1. orthorhombic HfZrO4 (HZO) in Cmmm, No. 65, substitutional As impurity at the Hf site: HSE r_min(As–O), charge state q = +1 1.88 angstrom, off-center displacement of As (charge state +1) 0.00 angstrom, r_min(As–O), charge state q = -1 1.87 angstrom, off-center displacement of As (charge state -1) 0.34 angstrom